r2SCAN+SOC predicts that the In2PBi(110) surface [I-42d] (slab thickness = 6.7 Å) has an electron affinity of 4.30 eV. HISS gives a (110) film of Pb3SnSe4 (roughly 12 Å in thickness, a {100} face of the cubic parent, outermost tin substituted with zinc) an electron affinity of 3.37 eV. TPSS predicts that a sheet of Pb2HgO2Cl2 [C2/m] (1L) has an electron affinity of 3.00 eV. HISS+SOC gives a sheet of ZnPSeS2 [C2/m] (1L) an electron affinity of 3.28 eV. HISS predicts that the KSrRhH6(110) surface [F-43m] (slab thickness = 8.1 Å) has an electron affinity of 1.52 eV. hybrid DFT (HSE06) predicts that the baddeleyite-type TaNO(100) surface (slab thickness = 14.7 Å) has an electron affinity of 4.87 eV. DFT (r2SCAN) gives a (11-20) film of Rb2K2BeAs2 (~8 Å thick, indexed on the ordered crystal's axes, outermost Be replaced by Mg) an electron affinity of 2.36 eV. HSE03 gives the (110) surface of Pb2SSe [P4/nmm] (12.3 Å film) an electron affinity of 2.99 eV. As measured, PbS (Fm-3m) has an electron affinity of 4.6 eV (300 K). DFT-PBEsol gives the rocksalt PbS(110) surface (slab thickness = 8.3 Å) an electron affinity of 3.37 eV. DFT-PBEsol predicts that the (110) surface of Mg2TaN3 [C2/c] (14.9 Å film) has an electron affinity of 2.50 eV. r2SCAN+rVV10 predicts that the RbMgMnCl6(100) surface [C2] (slab thickness = 9.8 Å) has an electron affinity of 6.37 eV. hybrid DFT (HSE06) gives the (010) surface of MgCdHgTe3 [Cm] (6.9 Å film) an electron affinity of 3.49 eV.